Computed values

Q: What does r²SCAN give for Al_Zn–Vac_O in InGaZnO4 (P2/m) (ordered-cation cell, O site, neighbours 3 In + 1 Zn, d_avg = 2.12 Å, M = 1 μB (q = +2), M = 0 μB (q = +1), metastable at q = +1) (remark: one charge is never the lowest (negative U); the pair isn't bound at some charges; such energies were too low in their lab check)?
A: The vertical defect-to-conduction-band transition energy, initial charge +1 is 1.09 eV and the vertical transition energy for radiative hole capture, initial charge state +1 is 0.70 eV.

Task: estimate the r²SCAN result for Ag_Ga in monoclinic Ga2O3 (Ga site surrounded by 6 O atoms averaging 2.00 Å away, m_tot(q = +2) = 0 μB, m_tot(q = +1) = 1 μB) (remark: one charge would lose its carrier to a band; the host also self-traps holes; such energies were too low in their lab check).
Answer: vertical photoionization energy for hole emission from charge state +2 0.59 eV